Compound & System & Theory & Remark & Result \\
\hline
Si–O bond cleavage in Si(OH)2F-OSi(OH)3 (a cluster model of SiO2) by NH3 in aqueous solution & 3 further explicit waters, etchant at 1 mol/L, associative path & ωB97M-V/C-PCM//B3LYP-D4 & this method missed its lab check & Gibbs energy barrier at 25 °C (largest rise from the reactants or any minimum reached first) 90.5 kJ/mol; log10 of the Eyring rate per bond in s⁻¹ (25 °C, 1 mol/L of etchant) -3.1 \\
a-Ga-Zn-O (cation ratio Ga:Zn = 1:2) & Ga atom (with a share of the trapped electrons; neighbours O at 1.86, 1.88 and 2.12 Å; nearest metal Zn at 2.49 Å; 1.48 Å from the defect) at an O vacancy (charge 0; the missing O was bonded to 1 Ga and 2 Zn; nearest metals Zn at 1.4 Å, Ga at 1.5 Å, Zn at 2.2 Å, Ga at 3.2 Å and Ga at 3.5 Å) & r2SCAN ΔSCF & not checked against measurements; a learned potential made the glass & core-level Ga 2p binding-energy shift (relative to its element's mean in the defect-free film) -0.45 eV \\
amorphous In-Zn oxide (In:Zn = 1:3) & O atom (bonded to 3 In and 2 Zn at 2.07 to 2.57 Å), defect-free, quenched sample 1 & r2SCAN with semicore states & such values missed their lab check; a learned potential made the glass; the sign means little, as η is near 1 & quadrupole coupling C_Q of ¹⁷O 1.82 MHz \\
amorphous HfO2 network & reaction Hf-O + H2 → Hf-H + H-O of one molecule with one Hf-O bond, at one 1.91 Å bond picked for a low product, with the attacked Hf bonded to 6 O, and the leaving O to 2 Hf at an angle of 140° to the bond & PBE0-D3(BJ) on r2SCAN+rVV10 geometries & not checked against measurements; a learned potential made the glass; other bonds change too; the search is unsure in glasses with a metal & energy of the molecule beside the bond before it reacts (relative to the free gas and the empty glass) 0.76 eV \\